{"compound": "orthorhombic Rb₂ZrS₃", "space_group": "Cmcm, No. 63", "method": "PBE", "magnetization M [μB/atom]": 0.00}
{"compound": "tetragonal Hf₂MnCu", "space_group": "P4/mmm, No. 123", "method": "r2SCAN", "magnetization M [μB/atom]": 0.48}
{"compound": "triclinic RhGe₅P₃", "space_group": "P1, No. 1", "method": "r2SCAN", "magnetization M [μB/atom]": 0.00}
{"compound": "CsAgTe", "space_group": "Cmcm", "method": "HSEsol", "magnetization M [μB/atom]": 0.00}
{"compound": "defect chalcopyrite CdAl₂Te₄", "method": "r2SCAN", "magnetization M [μB/atom]": 0.00}
{"compound": "CsPb2BrF4", "space_group": "P-3m1", "method": "HSE06", "magnetization M [μB/atom]": 0.00}
{"compound": "tetragonal ScNbNi₂Sn₂", "space_group": "I4̄2d, No. 122", "method": "PBE", "magnetization M [μB/atom]": 0.00}
{"compound": "BI3", "space_group": "P63/mmc", "method": "HSE06+D3", "magnetization M [μB/atom]": 0.00}
{"compound": "NbReO4Cl4", "space_group": "C2", "method": "r2SCAN+rVV10", "magnetization M [μB/atom]": 0.00}
{"compound": "tetragonal ZrTa₂Si", "space_group": "I4₁/amd, No. 141", "method": "PBE", "magnetization M [μB/atom]": 0.00}
{"compound": "triclinic CaLaFe₂O₆", "space_group": "P1̄, No. 2", "method": "r2SCAN", "magnetization M [μB/atom]": 0.00}
{"compound": "trigonal Cs₃SeS₂", "space_group": "P31m, No. 157", "method": "r2SCAN+rVV10", "magnetization M [μB/atom]": 0.00}
{"compound": "tetragonal ThCr₂Si₂", "space_group": "I4/mmm, No. 139", "method": "PBE", "magnetization M [μB/atom]": 0.00}
{"compound": "RaFeO3", "space_group": "R-3m", "method": "r2SCAN+U", "magnetization M [μB/atom]": 0.50}
{"compound": "trigonal YCo₄Cu", "space_group": "P3̄m1, No. 164", "method": "r2SCAN", "magnetization M [μB/atom]": 1.02}
{"compound": "monoclinic LiAl(CN₂)₂", "space_group": "C2/m, No. 12", "method": "r2SCAN", "magnetization M [μB/atom]": 0.00}
{"compound": "orthorhombic lithium zinc nitride (LiZnN)", "space_group": "Pnma, No. 62", "method": "r2SCAN+rVV10", "magnetization M [μB/atom]": 0.00}
{"compound": "orthorhombic Cu₅Al₂B₃S₁₀", "space_group": "C222, No. 21", "method": "PBE", "magnetization M [μB/atom]": 0.00}
{"compound": "tetragonal Na₂Sr₂MnTe₄", "space_group": "P4₂/mmc, No. 131", "method": "r2SCAN", "magnetization M [μB/atom]": 0.00}
{"compound": "orthorhombic ZrCrGe", "space_group": "Pnma, No. 62", "method": "PBE", "magnetization M [μB/atom]": 0.00}
{"compound": "SrSi2S5", "space_group": "Fd-3m", "method": "r2SCAN", "magnetization M [μB/atom]": 0.00}
{"compound": "half-Heusler ZrRuTe", "method": "PBE", "magnetization M [μB/atom]": 0.00}
{"compound": "K2FeF4", "space_group": "I4/mmm", "method": "r2SCAN+U", "magnetization M [μB/atom]": 0.00}
{"compound": "RbYP2O6", "space_group": "P-31c", "method": "r2SCAN", "magnetization M [μB/atom]": 0.00}
{"compound": "hexagonal Li₂Ni₁₂P₇", "space_group": "P6̄, No. 174", "method": "r2SCAN", "magnetization M [μB/atom]": 0.00}
{"compound": "triclinic AgTaCl₇", "space_group": "P1, No. 1", "method": "r2SCAN+rVV10", "magnetization M [μB/atom]": 0.00}
{"compound": "gamma′-tetrairon mononitride", "space_group": "Pm3̄m, No. 221", "method": "PBE", "magnetization M [μB/atom]": 1.99, "observed": "saturation moment per atom 1.8 μB"}
{"compound": "monoclinic Y₂Be₂O₅", "space_group": "C2/c, No. 15", "method": "r2SCAN", "magnetization M [μB/atom]": 0.00}
{"compound": "orthorhombic dicesium sulfide (Cs₂S)", "space_group": "Pbca, No. 61", "method": "r2SCAN", "magnetization M [μB/atom]": 0.00}
{"compound": "orthorhombic GdPt₄In", "space_group": "C222₁, No. 20", "method": "r2SCAN", "remark": "the magnetic order is undecided", "magnetization M [μB/atom]": 1.18}
{"compound": "dhcp Co", "space_group": "P63/mmc", "method": "PBE", "magnetization M [μB/atom]": 1.64, "observed": "Co (close-packed cubic, Fm-3m): saturation moment per atom 1.7 μB"}
{"compound": "tetragonal SrPbSb₂", "space_group": "P4/mmm, No. 123", "method": "optB86b-vdW", "magnetization M [μB/atom]": 0.00}